First-principles data

NiAs-type BeTe (space group P63/mmc) by r²SCAN -> reflectivity (450 nm) 42 %, reflectivity (550 nm) 56 %, reflectivity (633 nm) 50 %, reflectivity (650 nm) 49 %